Calculated properties

[HSE06] ordered Sc0.125Al0.875N [No. 8], interstitial Ag, an ordered alloy: closest silver–nitrogen distance, charge state +2 = 1.97 Å, closest silver–nitrogen distance, charge state +1 = 2.04 Å, closest silver–nitrogen distance, charge state -1 = 2.12 Å